oxygen interstitial defect in amorphous In-Ga-Zn oxide of metal composition In:Ga:Zn = 1:2:1, at a site where it rests at charge 0 as a peroxide ion, with O bonded to In at 2.11 Å, Zn at 2.11 Å, and O bonded to Ga at 1.85 Å, In at 2.32 Å, Fermi level at the conduction band minimum, against ½O2; r²SCAN (remark: a learned potential made the glass; not checked against measurements, and a related check on crystals missed; one site in one model); ΔE_f (charge -2) -1.33 eV
F interstitial in an amorphous In-Zn mixed oxide (In:Zn = 1:5 by moles of metal), site where it relaxes to a fluoride ion in the -1 charge state, d(F–Zn) = 2.12, 2.15, 2.19 Å, E_F = E_C, μ_F = ½E(F2); HISS (remark: a learned potential made the glass; not checked against measurements; one site in one model); ΔE_f (charge -1) -3.65 eV